DFT results

At the HSE06 on r2SCAN geometries level, an O atom (bonded to 1 In and 2 Ga; 2.82 Å from the defect) at an O vacancy holding one H (charge -1; as H on metal; the missing O was bonded to 1 In, 2 Ga and 1 Zn; nearest metals Ga at 1.9 Å, Ga at 2.2 Å, In at 2.3 Å, Ga at 2.9 Å and Zn at 3.0 Å) in reduced-density amorphous InGaZnO<sub>4</sub> (ρ = 4.75 g cm⁻³) (remark: such values missed their lab check; a learned potential made the glass; metals trap two of the electrons, and in HSE06 such forms are almost never as stable as charge +1) shows a ¹⁷O NMR quadrupolar coupling parameter C_Q of 5.78 MHz.